Calculated properties

| Compound | Case | Theory | Remark | Result |
|---|---|---|---|---|
| CaTiO3 (perovskite, 8 f.u. cell, 4 Zr in place of Ti) | single quasirandom supercell with P1 symmetry at zero stress | r²SCAN+rVV10 | not checked against measurements | mean bond length of Ca 2.444 Å; shortest bond of Ca 2.292 Å; effective coordination number of Ca 6.8; largest displacement of Ca from its ideal site 0.36 Å; mean bond length of Ti 1.952 Å; shortest bond of Ti 1.842 Å |
| CaTiO3 (perovskite, 8 f.u. cell, 4 La in place of Ca, 4 Al in place of Ti) | single quasirandom supercell with P1 symmetry at zero stress | r²SCAN+rVV10 | not checked against measurements | mean bond length of Ca 2.554 Å; shortest bond of Ca 2.397 Å; effective coordination number of Ca 9; largest displacement of Ca from its ideal site 0.21 Å; mean bond length of La 2.603 Å; shortest bond of La 2.403 Å |